Simulation summary

Compound  Space group  Functional  Result  experimental value
Pb$_4$Zr$_6$C$_3$  R$\bar{3}$m, #166  r2SCAN  ρ$_{calc}$ 9.15 g/cc; energy above the lowest-energy combination of other phases 37 meV atom⁻¹; cohesive energy per atom 5.95 eV/atom; density of states at the Fermi energy 0.37 per eV per atom  -
Pd2Cu2Zn  R3m  HSE06+D3  calculated band gap E$_g$ 0.0 eV  -
TaHf$_5$C$_6$  C2/m, #12  r2SCAN  ρ$_{calc}$ 12.98 g/cc; energy above the lowest-energy combination of other phases -3 meV atom⁻¹; cohesive energy per atom 8.17 eV/atom; density of states at the Fermi energy 0.15 per eV per atom  -
rock-salt RbF  Fm$\bar{3}$m, #225  r2SCAN  ion-clamped dielectric constant (r²SCAN) 2.04  electronic permittivity 1.9 (table mostly at 300 K)